DFT results

Q: What does DFT-r2SCAN give for an O vacancy with 2 N in place of 2 O beside it near the interface of SiO2 on the polar faces of GaN (0.7 Å from the Ga-face GaN (0001) interface (interface 1) into the amorphous SiO2) (remark: one site in one model; one charge is only metastable; involves a charge at which two N have bonded as N2 or its anion; the defect moves or rebonds away from this site; includes a wider rearrangement of the stack; the same calculation in HSE06 missed its lab check)?
A: The (+2/+1) charge transition level above the VBM of GaN is -0.12 eV.

Task: estimate the DFT-r2SCAN result for a Ga dangling bond (backed by three N) after F addition, near the interface of Si3N4 on the polar faces of GaN (at a depth of 0.6 Å in GaN, measured from interface 1 between its Ga face (0001) and Si3N4) (remark: one site in one model; a metastable level in HSE06; the glass itself may hold the carrier; a lower structure may be missing; the passivant also bonds to other atoms; involves a charge at which the stack's own anions bond to each other; the carrier is trapped on other atoms nearby; the same calculation in HSE06 missed its lab check).
Answer: (+2/0) charge transition level above the VBM of GaN 0.12 eV

Q: What does DFT-HSE06 give for a Ga vacancy with added 2 H near the interface of Al2O3 on GaN(0001) (0.8 Å into the GaN from interface 1, the Ga face, (0001), of GaN against Al2O3) (remark: one site in one model; a metastable level; includes a wider rearrangement of the stack; a broken-symmetry spin state; this method missed its lab check)?
A: The (+2/+1) charge transition level above the VBM of GaN is 1.51 eV.